First-principles data

1. adsorbed AlCl3 on alpha-cristobalite SiO2(101), 4.9 single SiOH/nm², molecular adsorption, coverage 0.61 nm⁻²: RPA@PBEsol//r2SCAN+rVV10 (remark: not checked against measurements; counts from the monomer, though the vapour can be largely dimers) adsorption energy, defined as E(adsorbate/surface) − E(surface) − E(free adsorbate) -1.53 eV
2. indium zinc oxide (amorphous, 1 In per 3 Zn), In atom (bonded to 6 O at 2.13 to 2.32 Å), pristine, quenched model 2: HSE06 on r2SCAN geometries (remark: such values missed their lab check, which had only other elements; a learned potential made the glass) C_Q (e²qQ/h) of ¹¹⁵In 131 MHz
3. nitrogen incorporated in place of oxygen in an amorphous InGaZnO4 network quenched at 3 kelvin per picosecond, O position, pre-defect bond distances (Å): 1.96 (Zn), 2.02 (Ga), 2.19 (In), 2.26 (In): DFT (r2SCAN) (remark: a learned potential made the glass; not checked against measurements, and a related check on crystals missed; one site in one model) energy of reaction of ½N2 with the oxygen vacancy of charge 0 to give a filled site of charge -1 (Fermi level at the bottom of the conduction band, negative if energetically favourable) -0.23 eV, energy of reaction of ½N2 with the oxygen vacancy of charge +2 to give a filled site of charge -1 (Fermi level at the bottom of the conduction band, negative if energetically favourable) 0.71 eV
4. hydroxylated (001) surface of monoclinic HfO2, bearing 7.6 bridging OH groups per square nanometre, reaction O-H* + O-MoO2Cl* → (O)2MoO2* + HCl (later ligand exchange; following O-H* + MoO2Cl2 → O-MoO2Cl* + HCl; the grafted Mo is bonded to two O and one OH of the surface), 1.06 nm² surface cell: HSE06-D3(BJ)//r2SCAN+rVV10 (remark: not checked against measurements) reaction energy ΔEr to the isolated products 1.73 eV, best-site reaction energy, products separated 1.28 eV
5. amorphous In-Ga-Zn oxide (In:Ga:Zn = 1:3:2), O atom (bonded to 1 Ga and 3 Zn; 3.99 Å from the defect) at interstitial H (charge -1; as a hydroxyl; nearest metals Ga at 2.5 Å, Zn at 2.5 Å, Ga at 2.6 Å, In at 3.0 Å and Zn at 3.4 Å): DFT (r2SCAN) (remark: such values missed their lab check; a learned potential made the glass; metals trap two of the electrons, and in HSE06 such forms are almost never as stable as charge +1) ¹⁷O quadrupolar coupling constant C_Q -2.67 MHz, η (EFG) 0.57
6. Si(111), with one H on each top Si atom, O atom (in C5H3F6O2; bonded to H and C; donating an H bond to O) of reacted hexafluoroacetylacetone (enol) (turned into C5H3F6O2 (with H from the slab, on Si)), coverage 0.87 per nm²: HSE06 ΔSCF on r2SCAN+rVV10 geometries (remark: not checked against measurements; other products may be lower) core-level O 1s binding-energy shift (relative to O bonded to H and C in gaseous Hhfac) -2.24 eV
7. adsorbed O2 on Ru(10-11): detailed balance with unit sticking on optB88-vdW//rev-vdW-DF2 (remark: the same calculation in rev-vdW-DF2 missed its lab check on binding energies; some starts fell apart, so it may be short-lived) log10(kd/s⁻¹) for desorption at 200 °C -9.6, log10(kd/s⁻¹) for desorption at 300 °C -5.1, log10(kd/s⁻¹) for desorption at 400 °C -2.0
8. lithium niobate (R3c), LiNbO3 prototype, [0001] compression, all other stresses zero: DFT (PBEsol) true compressive stress at 12% compression 24.0 GPa, true compressive stress at 14% compression 28.1 GPa, true compressive stress at 16% compression 32.1 GPa
9. amorphous Si3N4 with 4.3 NH2 and 4.3 NH per nm², reaction [C2H3O2]* + HfCp2Cl2 → Cl* + [C2H3O2]Hf(C5H5)2Cl (HfCp2Cl2 = dichlorobis(cyclopentadienyl)hafnium) at a full inhibitor layer of acetic acid (bound by AcOH + NH2* → C2H3O2* + NH3; 4.3 per nm²), 1.16 nm² cell, gas at 10 Pa: transition-state theory on r2SCAN+rVV10 (remark: not checked against measurements; from a constrained structure, not a true saddle; its edge-sharing tetrahedra may be unusually reactive; one patch of a glass that a learned potential made; the slab has a lower form; with estimated vibrations) log10 of the net rate per site in s⁻¹ at 150 °C, ignoring competing reactions -22.3, log10 of the net rate per site in s⁻¹ at 250 °C, ignoring competing reactions -18.5, log10 of the net rate per site in s⁻¹ at 350 °C, ignoring competing reactions -15.9
10. clean C54-TiSi2(001), reaction EtOH → C2H5O* + H* (by C-H scission, with further changes of bonds; EtOH = ethanol), 1.57 nm² supercell: r2SCAN+rVV10 (remark: the slab has a lower form) dTS(C–H) of the bond cleaved in the reaction 1.61 Å, lower bound on ν_imag of the transition state 751 1/cm
11. B1 magnesium oxide, Nb_Mg, uncharged, 3 unpaired e⁻: r2SCAN + T-matrix and Boltzmann transport (remark: this method missed its lab check; leaves out scattering by the defect's spin or reorientation) defect concentration nd that lowers κL by 10% at 300 K 2.4e+19 cm⁻³, defect concentration nd that lowers κL by 50% at 300 K 4.3e+20 cm⁻³
12. tetragonal (P42/nmc) HfO2:In with In at a cation-site fraction of 18.8% and compensating V_O at an O-site fraction of 4.69%, stress-free, Hf26In6O61 SQS supercell, one configuration: DFT (r2SCAN) (remark: the same calculation in r2SCAN+rVV10 missed its lab check; the tetragonal cell is distorted, and is tetragonal only on average) tr(ε^S)/3 (static, relative) 24.3, lowest principal clamped static permittivity ε^S 22.2, middle principal static relative permittivity at fixed strain 23.8, maximum principal value of the clamped static dielectric tensor (constant strain) 26.8